Q: What does r²SCAN give for orthorhombic Sc₃AsSe₂ (space group Immm, No. 71)?
A: The net magnetization is 0.00 μB/atom.

Task: estimate the PBE0 result for orthorhombic KNaMg₂H₂F₄ (space group Immm, No. 71).
Answer: net magnetization 0.00 μB/atom

Task: estimate the r²SCAN result for LaPa7O19 (space group P-6c2).
Answer: net magnetization 0.00 μB/atom

Q: What does r2SCAN+rVV10 give for CuAu-ordered Ga2AsP (space group P-4m2)?
A: The net magnetization is 0.00 μB/atom.

Q: What does r2SCAN+rVV10 give for monoclinic NaGa₃Se₅ (space group P2₁/c, No. 14)?
A: The net magnetization is 0.00 μB/atom.

Task: estimate the r²SCAN result for rhombohedral Hf₂B₂C (space group R3̄m, No. 166).
Answer: net magnetization 0.00 μB/atom

Q: What does r²SCAN give for Zn4GaAl (space group P-3m1)?
A: The net magnetization is 0.00 μB/atom.

Q: What does PBEsol give for trigonal SnSb₂ (space group P3̄m1, No. 164)?
A: The net magnetization is 0.00 μB/atom.

Q: What does r2SCAN+rVV10 give for cubic HgSe₂ (space group Pa3̄, No. 205)?
A: The net magnetization is 0.00 μB/atom.

Task: estimate the r2SCAN+U result for tetragonal Mg₅V₆O₁₀F₂ (space group P4/mmm, No. 123).
Answer: net magnetization 0.00 μB/atom

Task: estimate the r²SCAN result for Ti3Be2Ge2 (space group Immm).
Answer: net magnetization 0.00 μB/atom

Q: What does r²SCAN give for rhombohedral Li₁₁Ga₂Al₇ (space group R3̄m, No. 166)?
A: The net magnetization is 0.00 μB/atom.

Q: What does r²SCAN give for Sr3CaB8O16 (space group P2)?
A: The net magnetization is 0.00 μB/atom.

Task: estimate the r²SCAN result for monoclinic silica (space group Pm, No. 6).
Answer: net magnetization 0.00 μB/atom

Q: What does r²SCAN give for monoclinic manganese metavanadate (remark: the magnetic order is undecided)?
A: The net magnetization is 0.00 μB/atom.

Task: estimate the r2SCAN+U result for tetragonal AgPb₂Ni₂V₃O₁₂ (space group I4₁/acd, No. 142) (remark: the magnetic order is undecided).
Answer: net magnetization 0.20 μB/atom

Task: estimate the PBEsol result for t-hafnia.
Answer: net magnetization 0.00 μB/atom

Q: What does B3LYP give for GeO2 (space group C2/c)?
A: The net magnetization is 0.00 μB/atom.

Q: What does r²SCAN give for orthorhombic AlTa₃O₃N₄ (space group Amm2, No. 38)?
A: The net magnetization is 0.00 μB/atom.

Q: What does HSE06 give for orthorhombic Zn₂BeTe₃ (space group Imm2, No. 44)?
A: The net magnetization is 0.00 μB/atom.

Task: estimate the r²SCAN result for orthorhombic silicon carbide (space group Pnnm, No. 58).
Answer: net magnetization 0.00 μB/atom

Task: estimate the r²SCAN result for tetragonal Cu₂HgSiTe₄ (space group I4̄, No. 82).
Answer: net magnetization 0.00 μB/atom

Q: What does HSE06 give for tetragonal Ba₂SrWO₆ (space group I4/m, No. 87)?
A: The net magnetization is 0.00 μB/atom.

Task: estimate the r2SCAN+rVV10 result for orthorhombic Zn₂InPS₂ (space group Cmc2₁, No. 36).
Answer: net magnetization 0.00 μB/atom